DFT results

Task: estimate the DFT (r2SCAN) result for Rb2AgInCl6 double perovskite ((001) biaxial strain, ε_∥ = -1.5%, ε_⊥ = 0).
Answer: mean distance to the nearest neighbour 2.743 Å, shortest distance from Rb to its first shell of neighbours 3.625 Å and longest distance from Rb to its first shell of neighbours 3.652 Å

Q: What does PBE+D3(BJ) give for CdMgBr2I2 in Pmm2 (+3.6% [010]/[001] shear strain)?
A: The mean distance to the nearest neighbour is 2.644 Å, the shortest distance from Cd to its first shell of neighbours is 2.632 Å and the longest distance from Cd to its first shell of neighbours is 2.791 Å.

Task: estimate the DFT (PBEsol) result for YSc3InN5 in R3m ((0001) biaxial strain, ε_∥ = +3.6%, ε_⊥ = 0).
Answer: mean distance to the nearest neighbour 2.329 Å, shortest distance from N to its first shell of neighbours 2.285 Å and longest distance from N to its first shell of neighbours 2.403 Å

Q: What does DFT-LDA give for rock-salt HfC (+2.25% [001]/[110] shear strain)?
A: The mean distance to the nearest neighbour is 2.289 Å, the shortest distance from Hf to its first shell of neighbours is 2.289 Å and the longest distance from Hf to its first shell of neighbours is 2.289 Å.